Simulation summary

c-Zr3N4 (space group I-43d) (+1% biaxial strain in the (001) plane) was studied in Hartree-Fock, where its energy relative to the unstrained cell equals 1.030 meV/atom and its mean in-plane stress, positive in tension equals 1.695 GPa.

WRuCoPt (space group No. 47) (on the lattice of WRuCoNi) was studied in HSE, where its calculated band gap equals 0.0 eV.